Computed values

- Sr4MgZnSb4 (Cm): hybrid DFT (HSE06) formation energy per atom -1.00 eV atom⁻¹
- Gd2O3, (11-20) film, around 7 Å in thickness: hybrid DFT (HSE06) VBM depth below vacuum 5.00 eV
- (1 1 0)-oriented TiSi2-type TiGe2 surface, 4.3 Å thick: HSE12 (remark: doubtful) work function Φ 3.95 eV
- KP (P212121), (100) surface, 6.0 Å film: HISS CBM depth below vacuum 1.52 eV
- SnGeO4 (Pmmm), (100) surface, 7.6 Å film: HSE03 CBM depth below vacuum 5.63 eV
- IrNi4, (100) film, thickness ≈ 8 Å, indexed as {310} in the underlying cubic cell, Pt substituted for the outermost Ni: BEEF-vdW work function Φ 5.41 eV
- AuSn (Pnma), (001) surface, 5.6 Å film: HSEsol calculated E_g 0.00 eV; vs lab value: bulk AuSn (B8_1, P63/mmc): band gap 0 eV (a metal, no gap)
- In2Ga2BAs5 (Cm), neutral antisite indium on the arsenic sublattice (In_As) (site 1 of 5), cell size N_atoms = 50: DFT-LDA calculated electronic gap between occupied and empty levels 0.000 eV
- (11-20)-oriented Cr2InCl6 surface (P-31m), 12.4 Å thick: DFT (PBEsol) work function Φ 5.29 eV
- Rh4Pd3PtO8 (R-3m): MACE-MPA-0 (machine-learned potential) Debye temperature Θ_D from the average sound velocity 309.4 K
- Cs2ZrSe3 (Cmcm): DFT (PBEsol) calculated widest gap in the density of states around E_F 1.230 eV, calculated electronic gap between occupied and empty levels 1.230 eV
- ZrNbTe4 (P-3m1), tantalum-on-niobium substitution (Ta_Nb), sublattice concentration 1/4: BEEF-vdW average DOS within approximately ±0.4 eV of the Fermi level 0.520 states/eV per atom
- (1 1 1)-oriented Mg2Rh6C surface (Fm-3m), 4.5 Å thick: r2SCAN+D3(BJ) average DOS within approximately ±0.2 eV of the Fermi level 1.182 states/eV per atom
- Sc3Ru3Ge2Si (P-62m), neutral hydrogen interstitial (H_i), 27-atom simulation cell, with respect to the elemental phases: DFT (PBEsol) defect formation enthalpy ΔH_f -0.08 eV
- NbCr2Se5S (Cm): r2SCAN+rVV10 ρ_calc 5.537 g/cm³, mean NN distance 2.465 angstrom, a-axis lattice constant 13.25 angstrom, b-axis lattice constant 3.515 angstrom, c 8.377 angstrom, β (conventional cell) 106.5 °
- Al4Te4BrClI2 (P1): MACE-MPA-0+D3(BJ) (machine-learned potential) polycrystalline shear modulus in the Voigt-Reuss-Hill approximation 6.99 GPa, isotropic Young's modulus in the Voigt–Reuss–Hill (VRH) scheme 17.86 GPa, highest zone-center phonon frequency of the computed cell 477.7 cm^-1, energy of mixing ΔE_mix (reference states: Al2Te2ClI and Al2Te2BrI, both in space group Cm) 0.323 meV per atom, VRH Poisson's ratio 0.279
- CuSn2 (Fm-3m), lead-on-tin substitution (Pb_Sn), sublattice concentration 1/16: hybrid DFT (HSE06) substitutional energy 0.13 eV
- Hf2S3 (C2/m): SG4 average DOS within approximately ±0.2 eV of the Fermi level 0.405 states/eV per atom
- Y4CBiSb (Cmcm): r2SCAN+SOC average DOS within approximately ±0.4 eV of the Fermi level 0.687 states/eV per atom
- (1 0 1)-oriented RaZnPF surface (P4/nmm), 7.6 Å thick: DFT (r2SCAN) γ_surf 0.56 J m⁻²
- (1 0 0)-oriented FrLiZnPo2 surface (I-4m2), 9.1 Å thick: hybrid DFT (HSE06) calculated E_g 1.55 eV
- half-Heusler MnIrSn: hybrid DFT (HSE06) average DOS within approximately ±0.4 eV of the Fermi level 0.499 states/eV per atom, spin polarization near E_F -19.21 %, polycrystalline shear modulus in the Voigt-Reuss-Hill approximation 35.00 GPa, isotropic Young's modulus in the Voigt–Reuss–Hill (VRH) scheme 96.15 GPa, elastic stiffness coefficient c11 171.6 GPa, elastic stiffness coefficient c12 104.1 GPa
- ordered SnSe1.5Te0.5 (Pm), neutral antisite tellurium on the tin sublattice (Te_Sn) (next to 5 Se and 1 Te), 24-atom simulation cell, with respect to the elemental phases: optB88-vdW (remark: doubtful: it includes the strain energy of another functional's geometry) defect formation enthalpy ΔH_f 1.04 eV
- Nb5Se4 (I4/m), tin-on-niobium substitution (Sn_Nb) (12-fold site), sublattice concentration 1/15: hybrid DFT (HSE06) average DOS within approximately ±0.4 eV of the Fermi level 0.435 states/eV per atom
- (11-20)-oriented Cs3RbK2Sb2 surface (P3m1), 12.3 Å thick: PET-MAD-S 1.6+D3(BJ) (machine-learned potential) γ_surf 0.31 J m⁻²
- (1 1 0)-oriented ZrPdNiSn surface (F-43m), 9.1 Å thick: DFT-LDA (remark: doubtful: it includes the strain energy of another functional's geometry) γ_surf 1.63 J m⁻²
- CmSe2 (P4/nmm), arsenic-on-selenium substitution (As_Se) (8-fold site), sublattice concentration 1/16: DFT (PBEsol) substitutional energy 0.15 eV
- Co3Pd, (0001) film, ~8 Å thick, outermost Pd replaced by Ni: hybrid DFT (HSE06) work function Φ 4.35 eV
- Ga5P4Sb (I-4), (100) surface, 13.2 Å film: HSE12s+SOC calculated E_g 1.65 eV
- Mo3CAs (Cmcm): DFT-LDA (remark: doubtful: it includes the strain energy of another functional's geometry) formation energy per atom -0.11 eV atom⁻¹
- CuInS2 (R3m), nitrogen-on-sulfur substitution (N_S) (next to 1 Cu and 3 In), sublattice concentration 1/14: r2SCAN+SOC substitutional energy 1.33 eV
- W3MoS3Se5 (Pm), iron-on-molybdenum substitution (Fe_Mo), sublattice concentration 1/4: r2SCAN+rVV10 a-axis lattice constant 5.616 angstrom, b-axis lattice constant 3.262 angstrom, c 12.94 angstrom, average of the 6 shortest interatomic distances from the doping site 2.368 angstrom, volume change per atom -0.272 %